Simulation summary

LiNbO3 in Amm2 by r2SCAN shifted to the HSE06 gap => refractive index at 589 nm (along a) 2.12, refractive index at 589 nm (along b) 2.15, refractive index at 589 nm (along c) 2.11; vs expt.: LiNbO3 (R3c): refractive index 2.286 (single crystal, in the basal plane, n0), refractive index 2.2 (at 550 nm, along c, 300 K)
CuFeCm2O6 in P2_1/c, #14 by r2SCAN+U shifted to the HSE06 gap => refractive index at 589 nm (along b) 3.44, refractive index at 589 nm (at 9° from a) 3.22, refractive index at 589 nm (nearly perpendicular to the ab plane) 3.80
RbPaBi2 in R-3m, #166 by r2SCAN+rVV10 shifted to the HSE06 gap => refractive index at 589 nm (across c) 3.72, refractive index at 589 nm (along c) 3.28
AgSnO(PO4) in C2/c, #15 by r2SCAN shifted to the HSE06 gap => refractive index at 589 nm (nearly perpendicular to the bc plane) 1.80, refractive index at 589 nm (at 5° from c) 1.83, refractive index at 589 nm (along b) 1.85